Computed values

## LiMnAs in #129, tin on the arsenic site, 25% Sn
DFT-PBE results
remark: not the ground state
N(E) within ~0.4 eV of E<sub>F</sub>: 0.500 states/eV per atom
spin polarization P close to the Fermi level: -9.90 %
total magnetic moment per cell: 9.086 Bohr magnetons
largest local magnetic moment (spin contribution): 2.476 Bohr magnetons

## ReMo3S8 in Cm, isolated sheet, 1 ML
r2SCAN+rVV10 results
remark: doubtful: it includes the strain energy of another functional's geometry
formation energy per atom: -0.82 eV atom⁻¹

## rutile IrO<sub>2</sub>
DFT (LDA) results
N(E) within ~0.4 eV of E<sub>F</sub>: 0.470 states/eV per atom

## (110) CsSc<sub>3</sub>Au<sub>2</sub>Te<sub>6</sub> surface in #12, 4.0 Å film
DFT (LDA) results
E<sub>vac</sub> − E<sub>CBM</sub>: 4.40 eV

## (001) NaH surface in #225, 21.6 Å film
DFT-PBEsol results
surface formation energy: 0.24 J m⁻²

## (110) TiTaRu<sub>2</sub> surface in #123, 8.7 Å film
DFT-PBEsol results
avg. NN distance r<sub>NN</sub>: 2.605 Å
z<sub>max</sub> − z<sub>min</sub> of the slab's atomic positions: 6.690 Å
minimum nearest-neighbour distance: 2.531 Å

## (100) WTiO<sub>4</sub> surface in #119, 5.8 Å film
DFT-PBEsol results
avg. NN distance r<sub>NN</sub>: 1.860 Å
z<sub>max</sub> − z<sub>min</sub> of the slab's atomic positions: 5.851 Å
minimum nearest-neighbour distance: 1.734 Å

## NiCu<sub>4</sub>, thin (001)-oriented layer, about 11 Å thick ({311} on the underlying cubic axes)
DFT-PBE results
work function: 4.46 eV

## HfTiTe<sub>10</sub> in #38, 2D slab, 2 layers
PBE+D3(BJ) results
remark: doubtful
N(E) within ~0.2 eV of E<sub>F</sub>: 0.098 states/eV per atom

## BiSbS3 in Cm, sheet, 2 layers
PBEsol+D3 results
calculated minimum direct energy gap: 0.781 eV

## Sc<sub>5</sub>GaN<sub>6</sub> in #12
DFT-PBEsol results
average distance from Sc to its 6 nearest neighbors: 2.224 Å

## AgCdAsS<sub>3</sub> in #9
PET-OMat-S (machine-learned potential) results
formation energy per atom: -0.28 eV atom⁻¹

## Al4C2Si in R-3m
PET-OMAD-S (machine-learned potential) results
Voigt–Reuss–Hill shear modulus: 56.98 GPa
E<sub>Hill</sub>: 147.6 GPa
C<sub>11</sub>: 174.7 GPa
C<sub>12</sub>: 91.39 GPa
C<sub>13</sub>: 80.22 GPa
C<sub>33</sub>: 234.5 GPa

## Ag3Sn in Pmmn, (100) surface, 9.6 Å film
DFT-PBE results
N(E) within ~0.2 eV of E<sub>F</sub>: 0.276 states/eV per atom

## (001) C54 TiSi<sub>2</sub> surface, 4.2 Å film
vdW-DF-cx results
remark: doubtful: it includes the strain energy of another functional's geometry
surface formation energy: 2.20 J m⁻²

## SnPtS<sub>4</sub> in #10, 2D slab, 1 layer
r2SCAN+rVV10 results
E<sub>vac</sub> − E<sub>CBM</sub>: 4.96 eV

## gamma-InSe in R3m
PET-MAD-S 1.6+D3(BJ) (machine-learned potential) results
volume per atom: 29.2 A^3/atom

## layered α-LiAlO<sub>2</sub>
HSE06@PBE results
calculated largest energy gap near the Fermi level: 8.337 eV
calculated E<sub>LUMO</sub> − E<sub>HOMO</sub>: 8.337 eV

## Sc2O3 in R-3c, (10-11) surface, 4.4 Å film
DFT-PBE results
E<sub>vac</sub> − E<sub>CBM</sub>: 1.96 eV

## SnSi<sub>2</sub> in #74
rev-vdW-DF2 results
remark: doubtful: it includes the strain energy of another functional's geometry
formation energy per atom: 0.14 eV atom⁻¹

## IrPtGeSi in #26
DFT-PBEsol results
N(E) within ~0.2 eV of E<sub>F</sub>: 0.149 states/eV per atom

## Ru
DFT-PBEsol results
N(E) within ~0.2 eV of E<sub>F</sub>: 0.808 states/eV per atom
⟨v<sub>F</sub>⟩: 6.691 10⁵ m/s

## (100) AlSb surface in #63, 5.5 Å film
DFT-PBEsol results
avg. NN distance r<sub>NN</sub>: 2.697 Å
z<sub>max</sub> − z<sub>min</sub> of the slab's atomic positions: 3.481 Å
minimum nearest-neighbour distance: 2.697 Å

## (001) CaC2-type LaC<sub>2</sub> surface, 16.3 Å film
DFT (LDA) results
N(E) within ~0.2 eV of E<sub>F</sub>: 0.349 states/eV per atom